Computed values

Calculations on neutral Hf_Ru (next to 6 Hf, 6 Ru and 2 Ta) in orthorhombic Hf5TaRu6 (Immm, #71) (24-atom supercell, referenced to the pure elements) with HSE06 (remark: doubtful: it includes the strain energy of another functional's geometry) yield an E_f of 3.28 eV.

With PBEsol, we obtain for neutral Pt_Mg in cubic MgHfPtPd (F-43m, #216) (32-atom supercell, referenced to the pure elements) an E_f of 0.15 eV.

With TM, we obtain for neutral Cu_Ir in tetragonal IrAgCu6 (P4/mmm, #123) (32-atom supercell, referenced to the pure elements) (remark: doubtful: it includes the strain energy of another functional's geometry) an E_f of -0.55 eV.

Calculations on neutral Ti_Ir in orthorhombic TiIrSi (Pnma, #62) (24-atom supercell, referenced to the pure elements) with HSE06 (remark: doubtful: it includes the strain energy of another functional's geometry) yield an E_f of 1.53 eV.

With r2SCAN, we obtain for neutral Va_Zn in monoclinic MgCdZnSe3 (Cm, #8) (36-atom supercell, referenced to the pure elements) an E_f of 4.11 eV.

Calculations on neutral Va_Ca in rhombohedral CaCuF6 (R-3, #148) (32-atom supercell, referenced to the pure elements) with r2SCAN+D3(BJ) (remark: doubtful: it includes the strain energy of another functional's geometry) yield an E_f of 13.93 eV.

Calculations on neutral B_i in trigonal Au5Cu3Sn8 (P-3m1, #164) (48-atom supercell, referenced to the pure elements) with r2SCAN (remark: doubtful) yield an E_f of 2.97 eV.

With r2SCAN, we obtain for neutral Co_Fe (6-fold site) in rhombohedral FeCo2 (R3m, #160) (24-atom host supercell, Fe-rich regime) (remark: doubtful: it includes the strain energy of another functional's geometry) an E_f of -0.16 eV.